Calculated properties

diamond cubic silicon [Fd-3m, cubic], pair made of a substitutional C atom and a substitutional Au atom, charge -1, C3v symmetry / HSE06 at r2SCAN's lattice / mean C–Si distance over 3 neighbors of the defect C atom in a 64-site cell with one k-point 1.932 Å